Calculated properties

LAK on r2SCAN geometries predicts that a Zn atom (bonded to 4 O; 3.32 Å from the defect) at an O vacancy (charge +2; the missing O was bonded to 1 Ga and 2 Zn; nearest metals Zn at 2.1 Å, Zn at 3.1 Å, Zn at 3.3 Å, Zn at 3.4 Å and In at 3.4 Å) in InGaZnO4 (amorphous, low density, 5.24 g/cm³) (remark: such values missed their lab check; a learned potential made the glass; includes a lasting rearrangement of the glass; the sign means little, as η is near 1) has a ⁶⁷Zn NQCC (C_Q) of -22.6 MHz.